{"formula": "Cu2HgSnSe3S", "sg": "Cm", "xc": "r2SCAN meta-GGA", "average volume per atom [Å³ per atom]": 23.8}
{"formula": "MgSc2N", "sg": "P63/mmc", "case": "(10-10) surface, 5.5 Å film", "xc": "DFT (PBEsol)", "remark": "doubtful", "DOS near EF (about ±0.2 eV) [states/eV per atom]": 1.054}
{"formula": "intermetallic Ba2Pt3", "sg": "Cmce", "xc": "PET-OMAD-S (machine-learned potential)", "min. optical phonon freq. at Γ (imag. as negative) [cm⁻¹]": 51.32}
{"formula": "intermetallic Co2PdCu3Sn2", "sg": "Fmmm", "xc": "DFT (PBEsol)", "E_f [eV atom⁻¹]": -0.03}
{"formula": "intermetallic Fe4PdNi5", "sg": "Pmmm", "case": "(110)-oriented surface, 6.1 Å thick film", "xc": "DFT (PBEsol)", "DOS near EF (about ±0.2 eV) [states/eV per atom]": 0.938, "electron spin polarization in an energy window around EF [%]": -71.18, "max. atomic spin moment ms [μB]": 2.898}
{"formula": "intermetallic CaZn", "sg": "Pm-3m", "case": "(110)-oriented surface, 5.1 Å thick film", "xc": "r²SCAN+rVV10", "DOS near EF (about ±0.2 eV) [states/eV per atom]": 0.716}
{"formula": "CaTiN2", "sg": "Pmmn", "case": "(100) surface, 5.4 Å film", "xc": "r2SCAN meta-GGA", "electron affinity [eV]": 1.84}
{"formula": "francium manganese chloride (Fr2MnCl4)", "sg": "I4/mmm", "case": "oxygen at the chlorine position (O_{Cl}) (next to 2 Mn), substitution level 1/16", "xc": "HSE06 hybrid DFT", "remark": "doubtful: it includes the strain energy of another functional's geometry", "substitution energy [eV]": 1.42}